At the RPBE ΔSCF on r2SCAN+rVV10 geometries level, a surface Pd atom (bonded to H and 9 Pd; level with the adsorbate-free surface's top heavy atom; one of 2 alike) beside reacted B2H6 (split into B2H5 (on Pd) and H (on Pd)) on pristine Pd(111) (surface concentration Γ = 0.95 nm⁻²) (remark: its lab check passed, but had no case like this; other products may be lower) shows a Pd 3d5/2 binding energy (referenced to the Fermi level, calibrated to one measured line) of 335.09 eV and a Pd 3d5/2 BE shift from the substrate signal of 0.00 eV.